| Formula | Symmetry | Theory | K0 [GPa] |
|---|---|---|---|
| monoclinic AgAlSe3Zn | Cm | DFT-PBEsol | 62 |
| orthorhombic MgPSbSi | I2_12_12_1 | BEEF-vdW | 53 |
| monoclinic AgCu2FrTe2 | C2/m | DFT-PBEsol | 16 |
| LiTiPdGa | F-43m | DFT-PBEsol | 131 |